Computed values

Task: estimate the r2SCAN meta-GGA result for an O atom (bonded to 1 In, 1 Ga and 1 Zn; 3.79 Å from the defect) at an O vacancy (charge 0; the missing O was bonded to 2 In, 1 Ga and 1 Zn; nearest metals Ga at 1.4 Å, Zn at 1.6 Å, In at 2.5 Å, In at 2.9 Å and Ga at 3.1 Å) in low-density a-InGaZnO4 model with ρ = 5.53 g·cm⁻³ (remark: such values missed their lab check; a learned potential made the glass).
Answer: ¹⁷O C_Q 5.89 MHz and quadrupolar asymmetry parameter ηQ 0.54

Task: estimate the HSE06 on r2SCAN geometries result for an O atom (bonded to 1 Ga and 2 Zn; 3.13 Å from the defect) at interstitial H (charge -1; as H on metal; nearest metals Zn at 1.7 Å, Zn at 1.8 Å, Zn at 2.4 Å, Zn at 2.6 Å and Zn at 2.6 Å) in a-InGaZnO (In:Ga:Zn = 1:1:4) (remark: such values missed their lab check; a learned potential made the glass; usually not the lowest form at this charge).
Answer: ¹⁷O C_Q 4.92 MHz

Task: estimate the r2SCAN meta-GGA result for an O atom (bonded to 2 In and 2 Zn; 2.74 Å from the defect) at interstitial H (charge -1; as H on metal; nearest metals Zn at 1.6 Å, Zn at 1.7 Å, In at 2.9 Å, In at 3.1 Å and Zn at 3.3 Å) in a-InGaZnO (In:Ga:Zn = 2:1:3) (remark: such values missed their lab check; a learned potential made the glass; usually not the lowest form at this charge).
Answer: ¹⁷O C_Q 2.36 MHz and quadrupolar asymmetry parameter ηQ 0.49

Q: What does HSE06 on r2SCAN geometries give for an O atom (bonded to 4 In; 2.66 Å from the defect) at an O vacancy holding one H (charge +1; as H on metal; the missing O was bonded to 4 In; nearest metals In at 2.0 Å, In at 2.1 Å, In at 2.2 Å, In at 2.8 Å and In at 3.7 Å) in a-InGaZnO (In:Ga:Zn = 4:1:1) (remark: such values missed their lab check; a learned potential made the glass)?
A: The ¹⁷O C_Q is -3.23 MHz.

Q: What does r2SCAN with semicore states give for an O atom (bonded to 1 In, 1 Ga and 2 Zn at 1.99 to 2.10 Å) in amorphous In-Ga-Zn oxide (In:Ga:Zn = 5:1:3) (defect-free, quenched sample 3) (remark: such values missed their lab check; a learned potential made the glass; the sign means little, as η is near 1)?
A: The ¹⁷O C_Q is 2.20 MHz.

Task: estimate the HSE06 on r2SCAN geometries result for an O atom (bonded to 1 In, 1 Ga and 2 Zn at 1.86 to 2.24 Å) in a-InGaZnO (In:Ga:Zn = 1:1:2) (defect-free, melt-quenched sample 6) (remark: such values missed their lab check; a learned potential made the glass; the sign means little, as η is near 1).
Answer: ¹⁷O C_Q 2.54 MHz

Q: What does HSE06 on r2SCAN geometries give for an O atom (bonded to 2 Ga and 2 Zn at 1.85 to 2.36 Å) in a-InGaZnO (In:Ga:Zn = 2:1:2) (defect-free, melt-quenched sample 3) (remark: such values missed their lab check; a learned potential made the glass)?
A: The ¹⁷O C_Q is 2.71 MHz.

Task: estimate the r2SCAN with semicore states result for an O atom (bonded to 2 Ga and 2 Zn at 1.81 to 2.14 Å) in amorphous In-Ga-Zn oxide (In:Ga:Zn = 1:4:1) (defect-free, quenched sample 1) (remark: such values missed their lab check; a learned potential made the glass).
Answer: ¹⁷O C_Q 2.18 MHz

Q: What does HSE06 on r2SCAN geometries give for an O atom (bonded to 2 In and 2 Zn at 2.00 to 2.19 Å) in amorphous In-Ga-Zn oxide (In:Ga:Zn = 4:2:3) (defect-free, quenched sample 5) (remark: such values missed their lab check; a learned potential made the glass)?
A: The ¹⁷O C_Q is 2.63 MHz.

Q: What does r2SCAN meta-GGA give for an O atom (bonded to 4 In; 3.99 Å from the defect) at an O vacancy (charge 0; the missing O was bonded to 3 In and 1 Zn; nearest metals Zn at 1.7 Å, In at 2.1 Å, In at 2.1 Å, In at 2.6 Å and In at 3.5 Å) in a-InGaZnO (In:Ga:Zn = 2:1:1) (remark: such values missed their lab check; a learned potential made the glass)?
A: The ¹⁷O C_Q is 3.10 MHz and the quadrupolar asymmetry parameter ηQ is 0.56.

Task: estimate the HSE06 on r2SCAN geometries result for an O atom (bonded to 4 In at 2.12 to 2.52 Å) in In2O3 with an amorphous structure (defect-free, melt-quenched sample 4) (remark: such values missed their lab check; a learned potential made the glass).
Answer: ¹⁷O C_Q -3.79 MHz

Q: What does r2SCAN with semicore states give for an O atom (bonded to 4 In at 2.12 to 2.27 Å) in non-crystalline In-Zn oxide of metal composition In:Zn = 2:1 (defect-free, melt-quenched sample 1) (remark: such values missed their lab check; a learned potential made the glass)?
A: The ¹⁷O C_Q is 1.86 MHz.

Q: What does r2SCAN meta-GGA give for an O atom (bonded to 1 In and 3 Zn; 2.79 Å from the defect) at an O vacancy holding one H (charge -1; as H on metal; the missing O was bonded to 1 In, 1 Ga and 2 Zn; nearest metals Zn at 1.9 Å, Ga at 1.9 Å, In at 2.2 Å, Zn at 2.3 Å and Zn at 3.4 Å) in a-InGaZnO (In:Ga:Zn = 5:1:6) (remark: such values missed their lab check; a learned potential made the glass; it may ionize in a larger cell; metals trap two of the electrons, and in HSE06 such forms are almost never as stable as charge +1)?
A: The ¹⁷O C_Q is -1.04 MHz and the quadrupolar asymmetry parameter ηQ is 0.62.

Task: estimate the r2SCAN meta-GGA result for an O atom (bonded to 2 In, 1 Ga and 1 Zn at 1.91 to 2.39 Å) in a-InGaZnO (In:Ga:Zn = 2:2:1) (defect-free, melt-quenched sample 1) (remark: such values missed their lab check; a learned potential made the glass).
Answer: ¹⁷O C_Q -1.77 MHz and quadrupolar asymmetry parameter ηQ 0.79

Task: estimate the LAK on r2SCAN geometries result for an O atom (bonded to 2 Ga and 1 Zn; 2.77 Å from the defect) at interstitial H (charge -1; as H on metal; nearest metals Zn at 1.6 Å, Ga at 2.2 Å, Zn at 2.7 Å, Ga at 2.9 Å and In at 3.0 Å) in a-InGaZnO (In:Ga:Zn = 1:3:2) (remark: such values missed their lab check; a learned potential made the glass; usually not the lowest form at this charge).
Answer: ¹⁷O C_Q 3.84 MHz

Q: What does LAK on r2SCAN geometries give for an O atom (bonded to 3 In and 1 Zn; 3.48 Å from the defect) at interstitial H (charge +1; as a hydroxyl; nearest metals Zn at 2.4 Å, Zn at 2.6 Å, In at 2.6 Å, In at 2.8 Å and In at 3.0 Å) in non-crystalline In-Zn oxide of metal composition In:Zn = 1:1 (remark: such values missed their lab check; a learned potential made the glass)?
A: The ¹⁷O C_Q is 2.21 MHz.